DFT results

Compound  Symmetry  Case  Method  Remark  Electron effective mass m* [m_e]  observed
BiAgF<sub>4</sub>  Cmmm, #65  -  PBEsol  -  0.78  -
LiPO<sub>2</sub>  P4mm, #99  -  rev-vdW-DF2  -  0.55  -
Pb4SSeTe2  Pmm2  -  optB86b-vdW  doubtful: the result may have an error that comes from the set-up or the analysis  0.15  -
AuNaCl<sub>2</sub>  P3m1, #156  -  PBE+D3(BJ)  doubtful: the gap is so narrow that the bands may be inverted  0.12  -
Zn<sub>2</sub>SnMgO<sub>4</sub>  P-42m, #111  under 12 GPa  PBE  -  0.40  -
PbLi<sub>2</sub>GeS<sub>4</sub>  I-4, #82  using the Li<sub>2</sub>PbGeSe<sub>4</sub> cell parameters  PBEsol  -  1.13  -
W2SSe3  -  sheet  r2SCAN  -  0.33  -
Li3Te4TaO12  P1  -  PBE  -  1.53  -
AlYN<sub>2</sub>  Pm, #6  using the ScAlN<sub>2</sub> cell parameters  PBE  doubtful: the gap is so narrow that the bands may be inverted  0.24  -
beta-silicon nitride  -  -  LAK  -  0.50  Si3N4 (amorphous): electron mass = 0.5 m_e (film, approximate value)
Al<sub>2</sub>Ga<sub>2</sub>PAs<sub>3</sub>  P-4m2, #115  -  PBEsol  doubtful  0.14  -
TaLa<sub>2</sub>SbO<sub>8</sub>  Cm, #8  (010) biaxial strain, ε = -1%  PBEsol  -  1.53  -